Calculated properties

- reaction Rh(EtCp)(chd)* + O* → Rh(cyclo[C(CHCH3)CHCHCHCH])(chd)* + OH* on Rh(111) precovered with 7.6 O per nm², 1.57 nm² cell, chd: 1,3-cyclohexadiene: harmonic transition-state theory on RPBE//rev-vdW-DF2 (remark: the layer rearranges into a lower form than its reference; includes a transfer of charge that depends on the cell, and is probably overstated; the layer has a lower arrangement that the search missed; the search may have missed a lower arrangement of the layer; may be too fast, as any rise to the separated fragments isn't counted) lg(kf/s⁻¹) at 200 °C, site-normalised, unit coverages 3.8, lg(kf/s⁻¹) at 300 °C, site-normalised, unit coverages 5.5, lg(kf/s⁻¹) at 400 °C, site-normalised, unit coverages 6.6
- splitting of chemisorbed CH3N(CH3)CH2CH2NCH3 into adsorbed CH3N(CH3)CH2CH2NCH2 and a hydrogen adatom on Al-terminated NiAl(100): harmonic transition-state theory on rev-vdW-DF2 (remark: this method missed its lab check on barriers; the barrier may be too low, as DFT didn't follow the whole path) base-10 logarithm of the forward reaction rate constant in s⁻¹ at 200 °C 4.4, base-10 logarithm of the forward reaction rate constant in s⁻¹ at 300 °C 5.9, base-10 logarithm of the forward reaction rate constant in s⁻¹ at 400 °C 7.0, log10 of the reverse rate constant in s⁻¹ at 300 °C, per site at unit coverages 0.9
- ring opening of adsorbed cyclo[C(CH)CHCHCHCH] to CHCHCHCHCCH* on Ir(100): harmonic transition-state theory on optB88-vdW//rev-vdW-DF2 (remark: the same calculation in rev-vdW-DF2 missed its lab check on barriers) base-10 logarithm of the forward reaction rate constant in s⁻¹ at 200 °C 4.7, base-10 logarithm of the forward reaction rate constant in s⁻¹ at 300 °C 6.2, base-10 logarithm of the forward reaction rate constant in s⁻¹ at 400 °C 7.3, base-10 logarithm of the reverse reaction rate constant in s⁻¹ at 300 °C 3.0
- the reaction HfH(NH2)CpCl* → HfHCpCl* + NH2* on Hf/N-terminated HfN(100): harmonic transition-state theory on RPBE//rev-vdW-DF2 base-10 logarithm of the forward reaction rate constant in s⁻¹ at 200 °C 3.5, base-10 logarithm of the forward reaction rate constant in s⁻¹ at 300 °C 5.2, base-10 logarithm of the forward reaction rate constant in s⁻¹ at 400 °C 6.3, log10 of the reverse rate constant in s⁻¹ at 300 °C, per site at unit coverages 10.6
- splitting of chemisorbed CH2CHCHC into adsorbed CHCHCHC and a hydrogen adatom on Al-terminated Ni2Al3(10-11): harmonic transition-state theory on rev-vdW-DF2 (remark: this method missed its lab check on barriers) base-10 logarithm of the forward reaction rate constant in s⁻¹ at 200 °C 4.7, base-10 logarithm of the forward reaction rate constant in s⁻¹ at 300 °C 6.1, base-10 logarithm of the forward reaction rate constant in s⁻¹ at 400 °C 7.1, log10 of the reverse rate constant in s⁻¹ at 300 °C, per site at unit coverages 5.5
- the reaction NiCp(NO)* → Ni(cyclo[CCHCHCHCH])(NO)* + H* on Ni-terminated δ-Ni2Si(100) (axes b < a < c) precovered with 22.9 Ni per nm², 1.05 nm² cell: harmonic transition-state theory on optB88-vdW//rev-vdW-DF2 (remark: the same calculation in rev-vdW-DF2 missed its lab check on clean surfaces' barriers; the program warned about an electronic state; may be too fast, as any rise to the separated fragments isn't counted) base-10 logarithm of the forward reaction rate constant in s⁻¹ at 200 °C 5.0, base-10 logarithm of the forward reaction rate constant in s⁻¹ at 300 °C 6.4, base-10 logarithm of the forward reaction rate constant in s⁻¹ at 400 °C 7.5, log10 γ at 300 °C, γ = reaction probability per gas-surface collision 0.0
- the reaction Ru(cymene)(chd)* → Ru(cyclo[CH2CHCHCHCHCH])(cymene)* + H* on Ru(10-15) precovered with 5.9 CO per nm², 1.69 nm² cell, chd: 1,3-cyclohexadiene, cymene: p-cymene: harmonic transition-state theory on RPBE//rev-vdW-DF2 (remark: an adsorbate's ring lies on the surface, and has nearly left its metal; the barrier may be too high, as the path starts above the reactants' lowest state; may be too fast, as any rise to the separated fragments isn't counted; the reactant is unbound in this method, so this means little) base-10 logarithm of the forward reaction rate constant in s⁻¹ at 200 °C 8.0, base-10 logarithm of the forward reaction rate constant in s⁻¹ at 300 °C 8.9, base-10 logarithm of the forward reaction rate constant in s⁻¹ at 400 °C 9.6
- elementary step Co(CH2CHCH2)(CO)3* → Co(CH2CHCH)(CO)3* + H* on CoSi2(111) (Si termination) with CH3 pre-adsorbed at 5.4 per nm², A = 1.49 nm²: harmonic transition-state theory on optB88-vdW//rev-vdW-DF2 (remark: the same calculation in rev-vdW-DF2 missed its lab check on clean surfaces' barriers; the surface itself rearranges; may be too fast, as any rise to the separated fragments isn't counted) base-10 logarithm of the forward reaction rate constant in s⁻¹ at 200 °C -1.0, base-10 logarithm of the forward reaction rate constant in s⁻¹ at 300 °C 1.5, base-10 logarithm of the forward reaction rate constant in s⁻¹ at 400 °C 3.2